Calculated properties

Formula, Symmetry, Theory, Result
rhombohedral CeBi2MnO6, No. 146, r2SCAN+U, formation energy per atom -2.10 eV atom⁻¹
AgBi2Se3F, P21/m, r2SCAN meta-GGA, 46 component of the elastic stiffness tensor in Voigt notation -2.9 GPa